r²SCAN on r²SCAN+rVV10 geometries run on α-cristobalite SiO2(101) slab with single (Q3) silanols at a coverage of 4.9 nm⁻², Cl atom (bonded to Nb; Cl-Nb 2.36 Å; one of 4 alike) of intact adsorbed NbCl5, at a coverage of 0.61/nm² finished: ground-state partial charge on Cl from Bader analysis = -0.54 e, q_Bader(Cl) with the core hole (hole charge included) = 0.07 e, increase in the adsorbate's Bader electron population with the core hole (an overestimate of the charge transfer) = 0.09, initial-state ΔBE(Cl 2p3/2) range across like atoms (max − min) = 0.16 eV
rev-vdW-DF2//r²SCAN+rVV10 run on bare copper(111), reaction SiH2I2 → SiHI2* + H*, slab cell with a surface area of 0.88 nm² (remark: r2SCAN+rVV10 missed its lab check on barriers; the adsorbed molecule has a nearly broken bond) finished: energy barrier with respect to the adsorbed state = 1.25 eV
HSE06 hybrid DFT run on V_O near the a-HfO2/a-InGa3Zn2O8 interface, at a depth of 0.7 Å in amorphous InGa3Zn2O8 from interface 1 (remark: one site in one model; a metastable level; the glass itself may hold the carrier; includes a wider rearrangement of the stack; this method missed its lab check) finished: (+1/0) charge transition level above the VBM of amorphous InGa3Zn2O8 = 2.33 eV
HSE06 on r²SCAN geometries run on a-In–Ga–Zn–O with cation ratio In:Ga:Zn = 2:1:1, O atom (bonded to 1 In and 2 Ga; 2.91 Å from the defect) at interstitial H (charge -1; as a hydroxyl; nearest metals In at 2.8 Å, In at 2.8 Å, In at 2.9 Å, In at 3.0 Å and In at 3.1 Å) (remark: such values missed their lab check; a learned potential made the glass; it may ionize in a larger cell; metals trap two of the electrons, and in HSE06 such forms are almost never as stable as charge +1; includes a lasting rearrangement of the glass) finished: electric quadrupole coupling constant C_Q of the O-17 nucleus = 5.19 MHz
ωB97M-V//PBE0-D3(BJ) run on gas-phase reaction AsH2(OEt) → AsH2(OH) + C2H4 (remark: not checked against measurements) finished: ΔH_rxn at 298 K = 67.7 kJ/mol, ΔrG (298 K, 1 bar) = 21 kJ/mol, ΔrG (500 K, 1 bar) = -11 kJ/mol, ΔrG (700 K, 1 bar) = -43 kJ/mol
DFT (PBEsol) run on wurtzite Al0.75Sc0.25N with Be on 6.25% of the cation sites and compensating vacancies on 2.08% of the N sites, no applied stress, one SQS realization with cell contents Al33Sc12Be3N47 (remark: the same calculation in r2SCAN+rVV10 missed its lab check) finished: high-frequency dielectric constant perpendicular to the c axis = 5.22, electronic contribution-only relative permittivity ε∞,33, 3 ∥ c = 5.54
r²SCAN + a Boltzmann size-effect model run on CrB-type YSi, monocrystalline with (100) top facet, current flow along [001], zero surface specularity (remark: not checked against measurements; its bulk resistivity comes from a calculation that missed its lab check) finished: 295 K resistivity of a 5 nm-thick film = 14.8 micro-ohm cm, 295 K resistivity of a 10 nm-thick film = 13.2 micro-ohm cm, 295 K resistivity of a 20 nm-thick film = 12.4 micro-ohm cm
DFT (PBEsol) run on Co (Fm-3m, cubic), cleavage fracture on (111) planes, fracture between adjacent planes of atoms initially 2.00 Å apart (remark: not checked against measurements) finished: relaxed work of separation W_sep in the 1×1 surface cell (both surfaces combined) = 4.92 J/m2, unrelaxed work of separation (both surfaces combined) = 5.02 J/m2, σ_max of the rigid traction–separation curve = 35.9 GPa, displacement jump at peak traction = 0.55 angstrom, unrelaxed cleavage energy per broken bond = 0.54 eV
RPBE//r²SCAN+rVV10 run on clean Si(001)-(2×1), reaction BH3(g) → BH2* + H* (dissociative adsorption) at facing atoms of two dimer rows (bare Si and bare Si), lateral cell area of 2.36 nm² (remark: not checked against measurements) finished: adsorption energy of the reactant before it reacts (negative values mean binding) = -1.07 eV
r²SCAN-D4/SMD//B3LYP-D4 run on the aqueous cleavage of the Si-N bond of Si(NH2)2-NH in the ring Si(NH2)2NH(SiH2NH)3 (a cluster model of silicon nitride) by HF, 3 further explicit waters, etchant at 1 mol/L, associative path (remark: this method missed its lab check) finished: free energy of the pre-reaction complex with respect to the isolated reactants at 25 °C = -1.3 kJ/mol, relative Gibbs energy of TS1 (Si-F formation, 25 °C, separated reactants taken as zero) = 16.6 kJ/mol, ΔG for forming the first intermediate, an adduct, from the separate reactants at 25 °C = -51.0 kJ/mol, Gibbs free energy change from the separated reactants to the second intermediate, an adduct, at 25 °C = 1.3 kJ/mol, relative Gibbs energy of the third transition state (hydrogen transfer, 25 °C, separated reactants = 0) = 0.6 kJ/mol, Gibbs energy of the third reaction intermediate (adduct) minus the summed Gibbs energies of the individual reactants at 25 °C = 0.6 kJ/mol
r2SCAN meta-GGA run on InGaZnO4 in the amorphous state, Zn atom (bonded to 3 O; to 4 O without the defect; 1.90 Å from the defect) at an O vacancy (charge 0; the missing O was bonded to 1 In, 1 Ga and 1 Zn; nearest metals In at 1.8 Å, Zn at 1.9 Å, Ga at 2.3 Å, In at 2.9 Å and In at 3.5 Å) (remark: such values missed their lab check; a learned potential made the glass) finished: QCC C_Q for Zn-67 = 26.3 MHz, electric field gradient asymmetry parameter = 0.46
r2SCAN meta-GGA run on In-Ga-O in the amorphous phase (In:Ga at. ratio 3:1), O atom (bonded to 3 In and 1 Ga; 2.37 Å from the defect) at an O vacancy holding one H (charge +1; as H on metal; the missing O was bonded to 3 In and 1 Ga; nearest metals In at 2.0 Å, In at 2.2 Å, In at 2.3 Å, Ga at 2.9 Å and In at 3.7 Å) (remark: not checked against measurements; a learned potential made the glass; without the cell's charged background, about 0.2 eV higher per unit of positive charge; with the core hole its sign may differ) finished: initial-state contribution to the O 1s binding energy shift from the average over O atoms in the defect-free film = 0.14 eV, initial-state O 1s core-level shift (CLS) from the same atom's binding energy in the pristine structure = -0.48 eV
r2SCAN meta-GGA run on a-In–Ga–Zn–O with cation ratio In:Ga:Zn = 1:3:6, O atom (bonded to 1 Ga and 3 Zn; 3.28 Å from the defect) at interstitial H (charge -1; as a hydroxyl; nearest metals Zn at 2.4 Å, Zn at 2.5 Å, Ga at 2.8 Å, Ga at 2.9 Å and Zn at 2.9 Å) (remark: not checked against measurements; a learned potential made the glass; it may ionize in a larger cell; metals trap two of the electrons, and in HSE06 such forms are almost never as stable as charge +1; without the cell's charged background, about 0.2 eV higher per unit of positive charge; with the core hole its sign may differ) finished: initial-state contribution to the O 1s binding energy shift from the average over O atoms in the defect-free film = -0.20 eV, initial-state O 1s core-level shift (CLS) from the same atom's binding energy in the pristine structure = -0.29 eV
RPBE//rev-vdW-DF2 run on an adlayer of cod on Ir(111), 1.61 nm² cell, cod: 1,5-cyclooctadiene (remark: not checked against measurements; a forced packing, past saturation) finished: mean adsorption energy per adsorbate at 3.7 per nm² (negative values mean binding) = 0.94 eV, mean adsorption energy per adsorbate at 4.3 per nm² (negative values mean binding) = 2.01 eV, mean adsorption energy per adsorbate at 5.0 per nm² (negative values mean binding) = 3.88 eV
DD-PBE0 on HSE06 geometries run on monoclinic ZrO2, C_O–V_O, charge -1, spin 1/2, on the O site with 4 Zr at a mean 2.21 Å and the O site with 3 Zr at a mean 2.09 Å, about C1 symmetry, nucleus: Zr with 6 O at 2.04 to 2.28 Å, with the most spin (remark: hardly checked against measurements for such a metal; much of the isotropic part may be the PAW potential's error; the isotropic part is numerically unsure by about 3 MHz; the orbital term is left out, and may be large; the isotropic part lacks core polarization) finished: isotropic component of the ⁹¹Zr hyperfine tensor = -93.1 MHz
PBEsol ΔSCF on r²SCAN+rVV10 geometries run on clean (111) surface of aluminum, Cl atom (in ClH2Si; bonded to Si, and to Al of the surface) of reacted SiH2Cl2 (split into ClH2Si (on Al) and Cl (on Al)), at a coverage of 0.91/nm² (remark: not checked against measurements; other products may be lower) finished: Cl 2p3/2 XPS chemical shift referenced to Cl bonded to Si in the free SiH2Cl2 molecule after addition of the adsorbate-free surface's work function = -2.97 eV
a collision-limit estimate on ωB97M(2)//PBE0-D3(BJ) run on gas-phase reaction Y(NHMe)3 → Y(NHMe)2 + NHMe (remark: not checked against measurements) finished: log10 k∞ (s⁻¹), upper bound, 200 °C = -21.2, log10 k∞ (s⁻¹), upper bound, 300 °C = -14.2, log10 k∞ (s⁻¹), upper bound, 400 °C = -9.3
HSE06 hybrid DFT run on O vacancy (V_O) in an MIM stack of amorphous HfO2 with TaN(001) electrodes, 4.8 more O atoms/nm², distance to the outermost electrode plane 4.1 Å, interface 1, in am-HfO2, coordination 3 Hf, sheet density 8.0×10¹³ cm⁻² (remark: one site in one model) finished: Bader electron transfer from the defect to the electrode = 1.03, shortest distance across the vacancy, Hf-Hf = 3.58 angstrom
PBE0-D3(BJ)//ωB97X-D3(BJ) run on gas-phase abstraction Ru(EtCp)2 + OH → Ru(cyclo[C(CH2CH2)CHCHCHCH])(EtCp) + H2O (remark: the same calculation in ωB97M-V missed its lab check on transition metals' reaction enthalpies) finished: ΔrH(298 K) = -70.8 kJ/mol
r²SCAN+rVV10 run on carbon-doped oxide (SiCOH) with two CH3 for every three Si (amorphous Si27C18O45H54 model), reaction Si-O + H2S → Si-SH + H-O of one molecule with one Si-O bond, product state for one representative 1.63 Å bond, attacked Si coordinated to 3 O and 1 C, leaving O coordinated to 2 Si at 148° to that bond (remark: the glass is a bond-switching model) finished: Si(attacked)–O(leaving) distance = 3.26 angstrom, Si–S_mol distance at the attacked Si = 2.12 angstrom, distance between the S of the molecule and the transferred H = 4.02 angstrom, d(O_leaving–H_transferred) = 0.97 angstrom
PBEsol (partly with r²SCAN force constants) + T-matrix and Boltzmann transport run on GaN, point defect F_i, defect charge -1, conc. 1E20 cm-3, w/o free-carrier scattering, directional avg. (remark: the same calculation in r2SCAN missed its lab check on dopants that give free carriers; the defect's scattering is probably a little low) finished: κL at 200 K = 238 W m-1 K-1, κL at 400 K = 116 W m-1 K-1, κL at 600 K = 77.7 W m-1 K-1
HSE06 on r²SCAN geometries run on In-Zn-O in the amorphous phase (In:Zn at. ratio 1:2), Zn atom (bonded to 4 O at 1.92 to 2.13 Å), quenched sample no. 2, free of defects (remark: such values missed their lab check; a learned potential made the glass) finished: QCC C_Q for Zn-67 = 41.1 MHz
r2SCAN meta-GGA run on WSi2 (I4/mmm), C11b structure, under a constant hydrostatic pressure of 8 GPa, in tension along [100], other stresses relaxed, stress and strain counted from the hydrostatic state (remark: past the first instability in r2SCAN) finished: lateral strain ε_lat parallel to [010] at 15% axial extension = -4.0 %, lateral strain ε_lat parallel to [010] at 16.2% axial extension = -4.7 %, lateral strain ε_lat parallel to [010] at 17.5% axial extension = -6.1 %
r2SCAN meta-GGA run on wurtzite GaN co-doped with Zn (8.33% of cation sites) and Sn (8.33% of cation sites), zero stress, one Ga40Zn4Sn4N48 special quasirandom structure (SQS), single-domain (remark: not checked against measurements) finished: piezoelectric constant e33 = 0.85 C/m², piezoelectric constant e31 = -0.45 C/m², piezoelectric constant e15 = -0.30 C/m², piezoelectric stress constant e31,f of a clamped thin film = -0.67 C/m²